Computed values

We ran GGA-PBE on orthorhombic AgAlSeS (I2$_{1}$2$_{1}$2$_{1}$) (remark: doubtful) and found that its hole effective mass (harmonic mean over directions) is 1.118 m₀.

We ran rSCAN on monoclinic Li$_{2}$GaAlO$_{4}$ (C2/m) (remark: doubtful) and found that its hole effective mass (harmonic mean over directions) is 1.170 m₀.

We ran LAK on Sc3InN4 (R-3m) (-3% biaxial strain in the (0001) plane, other dimensions held) and found that its hole effective mass (harmonic mean over directions) is 0.413 m₀.

We ran GGA-PBEsol on orthorhombic tantalum pentoxide (Pmmn) (-0.5% biaxial strain in the (010) plane) and found that its hole effective mass (harmonic mean over directions) is 2.094 m₀.

We ran RPBE on rhombohedral Cu$_{3}$NbSe$_{3}$S (R3m) (+1% biaxial strain in the (11-20) plane) and found that its hole effective mass (harmonic mean over directions) is 0.655 m₀.

We ran LDA on monoclinic YInGa$_{4}$Al$_{2}$N$_{8}$ (Pm) (+2.4% uniaxial strain along [100], other dimensions held) and found that its hole effective mass (harmonic mean over directions) is 0.858 m₀.

We ran LDA on WMoTe4 (Pmmn) and found that its hole effective mass (harmonic mean over directions) is 1.312 m₀.

We ran r²SCAN on Ge2ZrSiO6 (Pmm2) and found that its hole effective mass (harmonic mean over directions) is 0.625 m₀.

When monoclinic AlSc$_{4}$InN$_{6}$ (C2/m) is calculated with GGA-PBE, the hole effective mass (harmonic mean over directions) is 0.496 m₀.

When Ge3Si3N8 (P31c) (+3% biaxial strain in the (0001) plane) is calculated with r²SCAN (remark: doubtful), the hole effective mass (harmonic mean over directions) is 1.278 m₀ and the ΔE vs. the undeformed cell is 26.76 meV/atom.

We ran GGA-PBE on monoclinic Na$_{4}$AuCuP$_{2}$ (C2/m) (+1.5% biaxial strain in the (100) plane) and found that its hole effective mass (harmonic mean over directions) is 0.480 m₀, its ΔE vs. the undeformed cell is 1.487 meV/atom and its average in-plane normal stress (+ tensile, − compressive) is 0.780 GPa.

We ran GGA-PBEsol on monoclinic scandium aluminate (Cm) (remark: doubtful) and found that its hole effective mass (harmonic mean over directions) is 8.297 m₀.

In the lab, unstrained TiO2 (anatase, I41/amd) shows a hole mass of 0.8 m_e (298 K). We ran GFN1-xTB (tight binding) on columbite titanium dioxide (+1.5% biaxial strain in the (010) plane) and found that its hole effective mass (harmonic mean over directions) is 1.048 m₀, its ΔE vs. the undeformed cell is 3.568 meV/atom and its average in-plane normal stress (+ tensile, − compressive) is 4.072 GPa.

We ran TPSS on B1 lithium bromide (at 0.5 GPa) (remark: doubtful) and found that its hole effective mass (harmonic mean over directions) is 0.852 m₀.

We ran GGA-PBE on cubic hafnium oxide (Fm$\bar{3}$m) and found that its hole effective mass (harmonic mean over directions) is 0.725 m₀.

We ran r²SCAN on cubic strontium zirconate (Pm$\bar{3}$m) (at 20 GPa) (remark: doubtful) and found that its hole effective mass (harmonic mean over directions) is 1.180 m₀.

When hexagonal Al$_{6}$N$_{5}$P (P$\bar{6}$m2) is calculated with PBE+D3, the hole effective mass (harmonic mean over directions) is 1.602 m₀.

We ran PBE+D3(BJ) on trigonal In$_{3}$GaSe$_{2}$S$_{2}$ (P3m1) (+1.5% biaxial strain in the (0001) plane) and found that its hole effective mass (harmonic mean over directions) is 0.328 m₀, its ΔE vs. the undeformed cell is 2.813 meV/atom and its average in-plane normal stress (+ tensile, − compressive) is 1.188 GPa.

When KBiSn2O6 (Amm2) (+2% uniaxial strain along [010], other dimensions held) is calculated with GGA-PBE, the hole effective mass (harmonic mean over directions) is 1.671 m₀, the ΔE vs. the undeformed cell is 3.285 meV/atom and the uniaxial stress (+ tensile, − compressive) is 4.007 GPa.

We ran GGA-PBE on hexagonal lanthanum oxide (remark: doubtful) and found that its hole effective mass (harmonic mean over directions) is 1.872 m₀.

We ran rSCAN on rhombohedral Ti$_{2}$Si$_{3}$C$_{5}$ (R3m) (-2.4% biaxial strain in the (0001) plane) and found that its hole effective mass (harmonic mean over directions) is 0.733 m₀.

We ran GGA-PBEsol on orthorhombic Sr$_{2}$ZrTiO$_{6}$ (Pmm2) (remark: doubtful) and found that its hole effective mass (harmonic mean over directions) is 1.427 m₀.

When monoclinic Cd$_{3}$ZnSe$_{4}$ (P2$_{1}$) (+0.5% uniaxial strain along [001]) is calculated with r²SCAN, the hole effective mass (harmonic mean over directions) is 0.280 m₀, the ΔE vs. the undeformed cell is 0.067 meV/atom and the uniaxial stress (+ tensile, − compressive) is 0.245 GPa.

We ran rev-vdW-DF2 on MoW3Te8 (Imm2) (-2.25% uniaxial strain along [001]) and found that its hole effective mass (harmonic mean over directions) is 0.546 m₀, its ΔE vs. the undeformed cell is 5.318 meV/atom and its uniaxial stress (+ tensile, − compressive) is -2.987 GPa.